At the LAK on r2SCAN geometries level, a Ga atom (bonded to 5 O; 3.92 Å from the defect) at interstitial H (charge -1; as a hydroxyl; nearest metals Ga at 2.5 Å, Ga at 2.5 Å, Ga at 2.6 Å, Ga at 3.0 Å and Ga at 3.1 Å) in non-crystalline Ga-Zn oxide of metal composition Ga:Zn = 2:1 (remark: such values missed their lab check; a learned potential made the glass; metals trap two of the electrons; includes a lasting rearrangement of the glass) shows a ⁷¹Ga quadrupolar coupling constant C_Q of 10.9 MHz. According to r2SCAN meta-GGA, a Ga atom (bonded to 4 O; to 5 O without the defect; 2.13 Å from the defect) at an O vacancy holding one H (charge +1; as H on metal; the missing O was bonded to 3 Ga; nearest metals Ga at 1.8 Å, Ga at 2.1 Å, Ga at 2.4 Å, Ga at 3.2 Å and Ga at 3.5 Å) in Ga₂O₃ with an amorphous structure (remark: such values missed their lab check; a learned potential made the glass) has a ⁷¹Ga quadrupolar coupling constant C_Q of 18.2 MHz and an EFG tensor asymmetry of 0.48. At the r2SCAN meta-GGA level, a Ga atom (bonded to 4 O; 3.22 Å from the defect) at an O vacancy (charge +2; the missing O was bonded to 1 In, 1 Ga and 1 Zn; nearest metals Zn at 2.4 Å, Ga at 2.8 Å, In at 2.9 Å, Ga at 3.1 Å and Ga at 3.2 Å) in amorphous In-Ga-Zn-O (In:Ga:Zn = 1:2:1) (remark: such values missed their lab check; a learned potential made the glass) shows a ⁷¹Ga quadrupolar coupling constant C_Q of -13.9 MHz and an EFG tensor asymmetry of 0.85. At the HSE06 on r2SCAN geometries level, a Ga atom (bonded to 4 O; 3.26 Å from the defect) at an O vacancy holding two H (charge 0; as two H on metals; the missing O was bonded to 3 Ga; nearest metals Ga at 1.7 Å, Ga at 1.9 Å, Ga at 2.0 Å, Ga at 3.2 Å and Zn at 3.2 Å) in amorphous Ga-Zn oxide (Ga:Zn = 5:1) (remark: such values missed their lab check; a learned potential made the glass; includes a lasting rearrangement of the glass; the sign means little, as η is near 1) shows a ⁷¹Ga quadrupolar coupling constant C_Q of -22.1 MHz.